| Compound | Symmetry | Case | Functional | Result |
|---|---|---|---|---|
| Ba2 La1 S3 | P-3m1 | same cell size and shape as Ca2LaS3 | PBEsol | lowest Γ-point phonon frequency excluding acoustic modes (imaginary reported as negative) 111.7 cm^-1 |
| Ag1 Al3 Ti4 | I4/mmm | - | r²SCAN | N(E) within ~0.2 eV of EF 0.842 states/eV per atom |
| Si1 Ti1 V1 | P4/nmm | - | HSEsol | calculated bandgap energy 0.0 eV |
| Ga1 Sb1 | - | +1% isotropic strain within the (001) plane | mBEEF | strain energy 2.081 meV per atom; mean in-plane normal stress in the tension-positive convention 0.772 GPa |